Computed values

When LaPt₂Zn₄ in P4₂/mnm, #136 is calculated with DFT-r2SCAN, the resistivity times mean free path along worst axis is 17.0 ×10⁻¹⁶ Ω m².
We ran DFT-r2SCAN on BaCaPt8B2 in P6/mmm and found that its width of hyperbolic range is 0.00 eV and its mean interband ε2 from 800 to 2500 nm is 34.
We ran DFT-r2SCAN on CuMnTi₂ in P4/mmm, #123 and found that its mean Bader charge (Ti) is 1.22 e, its mean Bader charge (Mn) is -1.27 e and its mean Bader charge (Cu) is -1.18 e.
We ran DFT-HSE06 on BaF₅Ga in C2/c, #15 and found that its theoretical least direct gap is 8.27 eV and its theoretical band gap with spin-orbit coupling is 8.24 eV.
We ran DFT-r2SCAN on Mn₃Rh₄Sn in I4/mmm, #139 and found that its volume is 14.6 Å³/atom.
When AlNi₃Ti₂ in Cmmm, #65 is calculated with DFT-r2SCAN, the states at the Fermi level is 0.64 per eV per atom.
When Au₆GeZn in I4/mmm, #139 is calculated with DFT-r2SCAN, the states at the Fermi level is 0.29 per eV per atom.
We ran r2SCAN+rVV10 on C8H7BrO2Ru in P-1 and found that its mean Bader charge (Ru) is 0.89 e, its mean Bader charge (H) is 0.09 e, its mean Bader charge (C) is 0.18 e, its mean Bader charge (O) is -1.20 e and its mean Bader charge (Br) is -0.53 e.
We ran r2SCAN+rVV10 on Ag₂Cl₇KZn₂ in R32, #155 and found that its distance to the next valence band is 0.00 eV.
We ran DFT-r2SCAN on HfSiW in Pnma, #62 and found that its absorption of a small sphere in water (400 to 700 nm) is 12 μm²/μm³ and its absorption of a small sphere in water (700 to 1350 nm) is 5.2 μm²/μm³.
We ran r2SCAN+rVV10 on In₂SiTe₆ in C2/c, #15 and found that its electron mass (at 4° from a) is 0.29 m_e, its electron mass (along b) is 1.1 m_e and its electron mass (at 4° from the normal to the ab plane) is 2.2 m_e.
We ran DFT-r2SCAN on CaGa in Cmcm, #63 and found that its theoretical band gap is 0.00 eV.
We ran DFT-r2SCAN on Ta₃W₅ in P4/mmm, #123 and found that its states at the Fermi level is 0.42 per eV per atom.
When CrMg₅Se₆ in C2/m, #12 is calculated with DFT-r2SCAN, the mean spins with what they induce (Cr) is 4 μB.
When CsMnS2 in C2/m is calculated with r2SCAN+rVV10, the mean electron mass is 1.20 m_e.
When NP₂Zr₆ in C2/m, #12 is calculated with DFT-r2SCAN, the resistivity times mean free path along worst axis is 36.6 ×10⁻¹⁶ Ω m².